{"formula": "gas-phase reaction GeH3(vinyl) → GeH4 + C2H2", "xc": "r2SCAN-D4//PBE0-D3(BJ)", "remark": "not checked against measurements", "ΔH^‡(298 K), single step [kJ mol⁻¹]": 362.4}
{"formula": "the gas-phase reaction Si(CH3)3(NHSi(CH3)3) + SiH3OH → Si(CH3)3(OSiH3) + Si(CH3)3(NH2)", "case": "second reactant: a molecular model of a lone silanol, in its smallest model; surface modeled: silica", "xc": "PBE0-D3(BJ)//ωB97X-D3(BJ)", "remark": "not checked against measurements", "activation enthalpy at 298 K relative to the separated reactants on the singlet surface [kJ mol⁻¹]": 70.6}
{"formula": "gas-phase reaction Cu(dmap)2 + H2 → CuH(dmap) + Hdmap", "case": "dmap: 1-dimethylamino-2-propoxo", "xc": "ωB97M-V//PBE0-D3(BJ)", "remark": "not checked against measurements; the saddle lies below the separated products; oxidative addition wasn't searched", "HTS − ΣH(separated reactants) at 298 K, one step [kJ mol⁻¹]": 106.7, "single-step Gibbs energy of the transition state relative to separated reactants at 298 K and 1 bar [kJ mol⁻¹]": 142, "single-step Gibbs energy of the transition state relative to separated reactants at 500 K and 1 bar [kJ mol⁻¹]": 168, "single-step Gibbs energy of the transition state relative to separated reactants at 700 K and 1 bar [kJ mol⁻¹]": 193}
{"formula": "gas-phase reaction Rh(iPr-amd)(cod) + H2 → RhH(cod) + HiPr-amd", "case": "cod: 1,5-cyclooctadiene, iPr-amd: N,N'-diisopropylacetamidinato", "xc": "PBE0-D3(BJ)", "remark": "not checked against measurements; the saddle lies below the separated products; oxidative addition wasn't searched", "HTS − ΣH(separated reactants) at 298 K, one step [kJ mol⁻¹]": 62.0, "entropy of the transition state relative to the separated reactants at 298 K and 1 bar, single step [J/(mol K)]": -127}
{"formula": "gas-phase reaction MoOF4 + Si(NH2)4 → Mo(NHSi(NH2)3)(OH)F4", "case": "second reactant: a molecular model of an amino group; surface modeled: silicon nitride", "xc": "ωB97M-V//ωB97X-D3(BJ)", "remark": "not checked against measurements; another of the model's groups binds in the highest saddle, which may lie too low; part of the path wasn't followed, so the barrier may be higher", "activation enthalpy at 298 K relative to the separated reactants on the singlet surface [kJ mol⁻¹]": 89.6}
{"formula": "gas-phase reaction HfCl4 + H2S → HfCl3(SH) + HCl", "xc": "CCSD(T)//PBE0-D3(BJ)", "remark": "not checked against measurements; the barrier from the reactants' complex may be much higher", "HTS − ΣH(separated reactants) at 298 K, one step [kJ mol⁻¹]": 70.2}
{"formula": "gas-phase reaction Si(NEt2)(OMe)3 → SiH(OMe)3 + EtN=CHMe", "xc": "r2SCAN-D4//PBE0-D3(BJ)", "remark": "not checked against measurements", "ΔH^‡(298 K), single step [kJ mol⁻¹]": 282.2}
{"formula": "gas-phase reaction Ti(N(CH3)2)2Cl2 → Ti(CH3NCH2)Cl2 + HN(CH3)2", "xc": "ωB97M(2)//PBE0-D3(BJ)", "remark": "the same calculation in ωB97M-V missed its lab check on main-group barriers; the saddle lies below the separated products", "ΔH‡_298 (single step) [kJ mol⁻¹]": 160.3}
{"formula": "gas-phase reaction AlMe2(OiPr) + HF → AlMeF(OiPr) + CH4", "xc": "ωB97M(2)//PBE0-D3(BJ)", "remark": "not checked against measurements; the reactants first form a complex; the barrier from the reactants' complex may be much higher", "HTS − ΣH(separated reactants) at 298 K, one step [kJ mol⁻¹]": -14.6}
{"formula": "the gas-phase oxidative addition Rh(CH2CHCH2)(CO)2 + Si2H6 → Rh(CH2CHCH2)(SiH3)2(CO)2", "xc": "PBE0-D3(BJ)//ωB97X-D3(BJ)", "remark": "the same calculation in ωB97M-V missed its lab check on activation energies", "activation enthalpy at 298 K relative to the separated reactants on the singlet surface [kJ mol⁻¹]": 24.5}
{"formula": "oxidative addition (OA) of gaseous CH3CH2I to gaseous Rh(acac)(CO) giving gaseous Rh(C2H5)(acac)I(CO)", "case": "acac: acetylacetonate", "xc": "PW6B95-D3(BJ)//ωB97X-D3(BJ)", "remark": "the same calculation in ωB97M-V missed its lab check on activation energies; backside and radical paths weren't searched", "activation enthalpy at 298 K relative to the separated reactants on the singlet surface [kJ mol⁻¹]": -36.7}
{"formula": "the gas-phase reaction Bi(OEt)3 + H2O → Bi(OH)(OEt)2 + EtOH", "xc": "r2SCAN-D4//PBE0-D3(BJ)", "remark": "not checked against measurements; the saddle lies below the separated products; the barrier from the reactants' complex may be much higher", "HTS − ΣH(separated reactants) at 298 K, one step [kJ mol⁻¹]": -1.9}